| crystal | case | theory | remark | transition level above valence band of amorphous Al2O3 (+1/0) [eV] |
|---|---|---|---|---|
| an O vacancy near the interface of amorphous Al2O3 on amorphous SiO2 | 0.6 Å into the amorphous Al2O3 from interface 1 | HISS | one site in one model; a metastable level in HSE06; the same calculation in HSE06 missed its lab check | 2.73 |